Calculations on interstitial O in 4H-SiC [P63mc] (in its lowest form at each charge) with DD-r2SCAN (remark: not checked against measurements) yield a (+1/0) CTL above the VBM of 0.64 eV, a dε(+1/0)/dP, referenced to the VBM of -1 meV/GPa and a shift per unit pressure of the (+1/0) trap depth measured from the conduction band edge, E_C − E_T of 4 meV/GPa.
Calculations on B on Si's site in β-Si3N4 [P63/m] (net spin 1 μB at charge 0 and 0 μB at charge -1) with hybrid DFT (HSE06) yield a (0/−1) CTL above the VBM of 0.80 eV and a (0/−1) CTL below the CBM of 4.96 eV.